DFT results

| compound | space group | system | functional | remark | result |
|---|---|---|---|---|---|
| MoO2I2/(CH3)2NNH2 thermal ALD process for Mo on Mo(110) | - | doses: 10 Pa for 2 s then 100 Pa for 10 s, with 5 s purges | a mean-field microkinetic model on optB88-vdW//rev-vdW-DF2 (worse than guessing on published processes) | this model missed its lab check; saturation is unsure, as dense layers rebuild the surface; no growth of Mo; that may be false, as this functional puts deposition too far uphill; not yet steady | net GPC (Mo, 200 °C) 0.013 atoms/nm² |
| gas-phase reaction [Mg(NEtMe)2]2 → 2 Mg(NEtMe)2 | - | - | r2SCAN-D4//PBE0-D3(BJ) | not checked against measurements | dissociation enthalpy at 298 K 248.2 kJ/mol |
| free-standing slab model of the anatase (I41/amd) TiO2 (101) surface containing 4 cation layers | - | 2 by 1 cell, top and bottom faces each with 2 × (O removed, NH put in its place) per 39 Å² cell | r2SCAN+rVV10 | not checked against measurements | ⟨d_M–O⟩ for surface μ_3-O 1.97 Å; average Bader charge on surface O atoms bonded to 3 cations -1.21 e |
| C | Fd-3m | As on C's site next to N on C's site, charge 0, atom: C with 3 C at 1.47 to 1.58 Å and 1 As at 2.26 Å, 2.2 Å from the defect | PBEsol ΔSCF on r2SCAN geometries | such values missed their lab check | ΔBE(C 1s) vs. defect-free bulk -2.36 eV |